DFT results

Within hybrid DFT (HSE06), the H interstitial near the interfaces of a HfO₂/SiO₂/Si(110) gate stack (2.7 Å into the amorphous SiO2 from interface 3, the second interface of SiO2 with HfO2, bonded to 1 O at charge +1, bonded to 1 Hf at charge -1) (remark: one site in one model; one charge is only metastable; its depth differs with its charge; this method missed its lab check) is found to have a +1/0 trap level above the silicon valence band edge of 2.15 eV, a trap level depth Ec − Et for the +1/0 transition, relative to Ec of silicon of -1.03 eV, a (+1/0) charge transition level above the VBM of amorphous HfO₂ of 4.74 eV, a trap level (+1/0) below EC of a-HfO₂ of 0.82 eV, a (+1/0) charge transition level above the VBM of amorphous SiO₂ of 5.57 eV and a trap level (+1/0) below EC of a-SiO₂ of 1.90 eV.
interstitial H near the interface of HfO2 on Si(001) (0.9 Å into the Si from interface 1, the upper (001) face of Si against HfO2, bonded to 1 O at charge +1, bonded to 1 Si at charge -1) was studied in TASK (remark: one site in one model; one charge is only metastable; its depth differs with its charge; the same calculation in HSE06 missed its lab check), where its +1/0 trap level above the silicon valence band edge equals 1.37 eV.
a Si dangling bond (backed by three O) near the interface of nitrided SiO2 on Si(110) (6.1 Å into the amorphous SiO2 from interface 1) was studied in HISS (remark: one site in one model; the same calculation in HSE06 missed its lab check), where its +1/0 trap level above the silicon valence band edge equals 0.59 eV.
interstitial H near the interface of Si3N4 on Si(001) (1.3 Å into the amorphous Si3N4 from interface 2, bonded to 1 N at charge +1, bonded to 1 Si at charge -1) was studied in TASK (remark: one site in one model; its depth differs with its charge; the same calculation in HSE06 missed its lab check), where its +1/-1 trap level above the silicon valence band edge equals 1.00 eV.
interstitial H near the interface of Si4O5N2 on Si(001) (0.4 Å into the Si from interface 2, bonded to 1 Si at charge +1, bonded to 1 Si at charge -1) was studied in DFT (r2SCAN) (remark: one site in one model; one charge is only metastable; the same calculation in HSE06 missed its lab check), where its 0/-1 trap level above the silicon valence band edge equals 0.79 eV.
an N dangling bond (back-bonded to two Si atoms) with added H near the Si₂N₂O/Si(001) interface (0.4 Å from interface 1 on the amorphous Si₂N₂O side) was studied in TASK (remark: one site in one model; one charge is only metastable; a lower structure may be missing; the same calculation in HSE06 missed its lab check), where its +1/0 trap level above the silicon valence band edge equals -0.79 eV.
Within DFT (r2SCAN), the H interstitial near the interfaces of a Hf₀.₅Zr₀.₅O₂/SiO₂/Si(001) gate stack (6.5 Å into the Si from interface 1, the upper (001) face of Si against SiO₂, bonded to 2 Si at charge +1, bonded to 1 Si at charge -1) (remark: one site in one model; a metastable level in HSE06; the same calculation in HSE06 missed its lab check) is found to have a 0/-1 trap level above the silicon valence band edge of 0.53 eV.